{"compound": "clean RuAl(110) surface", "system": "surface Ru atom (bonded to H, 6 Al and 4 Ru, and to C of the adsorbate; 0.1 Å above the adsorbate-free surface's top heavy atom; one of 2 alike) beside reacted GaMe3 (split into CH3Ga (on Ru), CH3 (on Ru) and CH3 (on Al and Ru)), coverage 1.00 × 10¹⁴ cm⁻²", "method": "r2SCAN ΔSCF on r2SCAN+rVV10 geometries", "remark": "its lab check passed, but had no case like this; other products may be lower", "core-level Ru 3d5/2 binding-energy shift (relative to the substrate's own line) [eV]": 0.10, "initial-state part of the Ru 3d5/2 shift (relative to the substrate's own line) [eV]": 0.21, "final-state (screening) part of the Ru 3d5/2 shift (relative to the substrate's own line) [eV]": -0.11}